DFT results

crystal & space group & system & theory & remark & result \\
\hline
Zr3AlC & Cmcm & neutral C interstitial, 30-atom cell & optB88-vdW & - & density of states within about 0.4 eV of the Fermi level 0.660 states/eV per atom \\
tetragonal PbZrO4 (110) & I41/a, tetragonal & 7.4 Å thick & HSE06 & - & theoretical band gap 2.42 eV \\
tetragonal WGe2 (101) & I4/mmm, tetragonal & 15.3 Å thick & r2SCAN+SOC & - & density of states within about 0.2 eV of the Fermi level 0.376 states/eV per atom \\
MgSc2Se & R-3m & (11-20) surface, 5.4 Å film & vdW-DF2 & - & work function 3.57 eV \\
tetragonal NbHfAlO6 (100) & P42nm, tetragonal & 4.7 Å thick & GGA-PBEsol & - & electron affinity 4.28 eV \\
CaLa2ThN4 & I4/mmm & (100) surface, 10.2 Å film & r2SCAN+D4 & - & electron affinity 1.42 eV \\
Ba3Ca3As2P4 & P-62m & - & GGA-PBEsol & - & elastic constant C33 83.90 GPa; elastic constant C44 29.41 GPa; Poisson's ratio (Hill average) 0.275 \\
rhombohedral Ge2STe (11-20) & R3m, rhombohedral & 8.0 Å thick & HSE06 & - & theoretical band gap 1.17 eV \\
Co3Ga2Ge2 & C2/m & - & r²SCAN & - & density of states within about 0.4 eV of the Fermi level 0.520 states/eV per atom \\
PtPdIn & C2/m & - & HSE06 & doubtful: it includes the strain energy of another functional's geometry & formation energy -0.65 eV per atom \\
tetragonal Al2SiS (110) & I-42d, tetragonal & 11.7 Å thick & SCAN+rVV10 & doubtful: it includes the strain energy of another functional's geometry & surface energy 0.95 J/m² \\
orthorhombic Zn5Ba & Cmcm, orthorhombic & Ga replacing Zn (Ga_Zn) (site 2 of 3), 1 in every 20 substituted & r2SCAN+D4 & - & density of states within about 0.4 eV of the Fermi level 0.334 states/eV per atom \\
GaY2Si2 & - & thin (100)-oriented layer, thickness: approx. 8 Å, indexing: ordered cell, substitution: La for outermost Y & GGA-PBEsol & - & work function 2.98 eV \\
orthorhombic Ta2HfC2 & Immm, orthorhombic & neutral Ta vacancy defect (Vac_Ta), supercell size: 35 atoms, reference: pure elements & PET-OMat-S (machine-learned potential) & - & formation energy 4.29 eV \\
Sr2In2Al & C2/m & (001) surface, 10.5 Å film & HSE06 & - & work function 2.95 eV \\
NbCo6Al5 & Cmmm & (010) surface, 12.2 Å film & HSE06 & - & net magnetic moment 0.40 μB per atom \\
Rh5Ni & P4/mmm & - & r²SCAN & - & volume 13.2 Å³ per atom \\
trigonal Al2Pd3Hf & P-3m1, trigonal & In replacing Pd (In_Pd) (next to 7 Al, 1 Hf and 6 Pd), 1 in every 18 substituted & r²SCAN & - & density of states within about 0.4 eV of the Fermi level 0.439 states/eV per atom \\
BaRuZnP & - & (100) film, about 8 Å thick (on the ordered crystal's own axes), with Os for the outermost Ru & GGA-PBEsol & - & work function 2.94 eV \\
La2BiO2 & I4/mmm & - & LDA & - & density of states within about 0.4 eV of the Fermi level 0.171 states/eV per atom \\
Ba2NiZn & R3m & (11-20) surface, 6.5 Å film & r2SCAN+rVV10 & - & work function 2.54 eV \\
rhombohedral Sc2LuYO6 & R3, rhombohedral & neutral O vacancy defect (Vac_O) (site 2 of 2), supercell size: 40 atoms, reference: pure elements & MACE-MPA-0+D3(BJ) (machine-learned potential) & - & formation energy 6.57 eV \\
triclinic GaInP2 & P1, triclinic & Fe replacing Ga (Fe_Ga) (site 1 of 2), 1 in every 8 substituted & r²SCAN & - & lattice constant a 4.005 Å; lattice constant b 6.931 Å; lattice constant c 6.963 Å; mean distance from the doped site to its 4 nearest neighbours 2.353 Å; change in volume per atom -0.084 % \\
HfPdNiAl & P-6m2 & (11-20) surface, 8.3 Å film & r²SCAN & - & density of states within about 0.2 eV of the Fermi level 0.575 states/eV per atom \\